Simulation summary

formula	system	method	remark	mean reaction energy between zero coverage and this coverage [eV]
previously adsorbate-free (110) face of rutile-structure SnO2 in which 2 chlorine atoms take the place of each of 0.8 oxygen atoms per nm²	reaction O(surface) + Cl2(g) → 2 Cl(surface) + 1/2 O2(g), 1.29 nm² surface cell	HSE06//r2SCAN+rVV10	not checked against measurements; sensitive to the slab's thickness	-1.36